Computed values

| Compound | System | measured | Functional | Remark | Result |
|---|---|---|---|---|---|
| 1L PtS₂/IrO₂ (110) interface | - | - | r²SCAN+rVV10 with HSE06 band edges | this method failed a lab check: a barrier's change between two contacts, against spectra | n-type Schottky barrier height 1.434 eV; p-type Schottky barrier height 1.217 eV |
| GaN (0001) contacted by LaB₆ | - | - | DFT (r2SCAN) | - | γ_int 1.90 J m-2 |
| interface of β-Ga₁.₅Al₀.₅O₃ with β-Al₁.₂₅In₀.₅Ga₀.₂₅O₃, pseudomorphic on β-Al₀.₂₅Ga₁.₇₅O₃(001) | - | - | a dielectric-dependent hybrid + SOC | this method failed a lab check: barrier for holes | valence band lineup (first layer measured from the second layer) 0.057 eV |
| I-42m Zr3GeO8(101) on Pnna SnWO4(100) | - | - | r²SCAN+rVV10 | - | separation work 1.25 J m-2; shortest interatomic distance across the interface 2.04 Å; interfacial dipole energy -0.95 eV |
| L12 TmIn₃ (110) on tetragonal CuInSe₂ (110) | - | - | r²SCAN+rVV10 | - | shortest interatomic distance across the interface 2.68 Å; interfacial dipole energy -0.92 eV |
| 4H-SiC–a-Al₀.₆Si₀.₄O₁.₇ interface | - | - | DFT (r2SCAN) | a learned potential made the glass | insulator density 2.423 g/cm3; relative permittivity of the insulating film at optical frequencies 2.313 |
| film of monoclinic Ca₃V₂O₈ (100) on orthorhombic Gd₃GaO₆ (110) | - | - | r²SCAN+rVV10 with HSE06 band edges | 4f levels left out | valence band lineup (film measured from the substrate) -0.29 eV; conduction band lineup (film measured from the substrate) -0.61 eV |
| CoAl(110) on Sr-ended SrHfO3(101) (orthorhombic perovskite structure) | - | - | r²SCAN+rVV10 | - | interface distance d_int 2.38 Å |
| orthorhombic Sc₂Te₃ (001) on monoclinic BaBiO₃ (10-1) | - | - | r²SCAN+rVV10 | - | separation work 1.46 J m-2; shortest interatomic distance across the interface 1.89 Å; interfacial dipole energy 0.46 eV |
| Ba (110) on a W-terminated WC (0001) substrate | - | - | r²SCAN+rVV10 | - | ideal work of separation (W_sep) 1.94 J m-2; work of adhesion (capped at twice the metal surface energy) 0.80 J m-2; θc 0 deg; interface distance d_int 3.06 Å |
| fcc Co (100)/cubic AlP (100) contact | - | - | r²SCAN+rVV10 with HSE06 band edges | this method failed a lab check: a barrier's change between two metals on one substrate | n-type Schottky barrier height 1.31 eV; p-type Schottky barrier height 0.96 eV |
| MoPt2Si3 on CdZnTe2(110) | - | - | r²SCAN with HSE06 band edges | this method failed its lab check | n-type Schottky barrier height 0.70 eV; p-type Schottky barrier height 0.77 eV |
| interfacial gallium impurity on silicon lattice sites, NiSi₂(001) on Si(001) | 2D concentration of 0.84×10¹⁴ atoms per cm² | - | DFT (r2SCAN) | the reference site may not be converged; an idealized interface; this method failed its lab check | dopant segregation energy (interface minus Si bulk) -0.80 eV; interfacial segregation energy relative to bulk NiSi₂ 0.16 eV |
| Pt3Sn(111) on Ta-ended TaN(10−11) (tungsten carbide structure) | - | - | r²SCAN+rVV10 | - | interface distance d_int 2.29 Å |
| Si (111) contacted by ReB₂ | - | - | DFT (r2SCAN) | - | γ_int 2.12 J m-2 |
| monoclinic Co₂Al₉ (001) on cubic InAs (100) | - | - | r²SCAN+rVV10 | - | shortest interatomic distance across the interface 2.48 Å; interfacial dipole energy -1.23 eV |
| Nb (110) on a SrF₂ (110) substrate | - | - | r²SCAN+rVV10 | - | interface distance d_int 2.39 Å |
| KTaO3/SrHf0.25Ti0.75O3 on KTaO3(001) | - | - | a dielectric-dependent hybrid + SOC | - | valence band lineup (first layer measured from the second layer) -0.131 eV; calculated energy gap of the first layer 3.775 eV; calculated energy gap of the second layer 3.687 eV |
| Pmmn Ag3Sn(001) on P42/mnm ZnF2(100) | - | - | r²SCAN+rVV10 | this method failed a lab check: work of separation | separation work 0.34 J m-2 |
| tetragonal Hf₂Si (101) on cubic La₂Hf₂O₇ (110) | - | - | r²SCAN+rVV10 | this method failed a lab check: work of separation | separation work 1.26 J m-2 |
| interface of AlAs with GaAs, pseudomorphic on Al₀.₅₆₂₅Ga₀.₄₃₇₅As(001) | - | the interface of GaAs with AlAs: conduction band offset = 0.29 eV (AlAs's edge is the higher, 300 K), valence band offset = 0.5 eV (in size) | HSE06 + SOC | - | conduction band lineup (second layer measured from the first layer) -0.101 eV; valence band lineup (first layer measured from the second layer) -0.597 eV; calculated energy gap of the first layer 1.983 eV; calculated energy gap of the second layer 1.286 eV |
| film of hexagonal CaIn₂P₂ (10-10) on tetragonal InGaAs₂ (100) [zincblende (110)] | - | - | r²SCAN+rVV10 with HSE06 band edges | - | valence band lineup (film measured from the substrate) 0.74 eV; conduction band lineup (film measured from the substrate) 1.32 eV |
| 3C-Ag (100) on monoclinic TaON (11-1) | - | - | r²SCAN+rVV10 | - | shortest interatomic distance across the interface 2.23 Å; interfacial dipole energy -0.11 eV |
| tetragonal Ta₂B (211) on cubic InAs (110) | - | - | r²SCAN+rVV10 | - | shortest interatomic distance across the interface 2.20 Å; interfacial dipole energy 0.38 eV |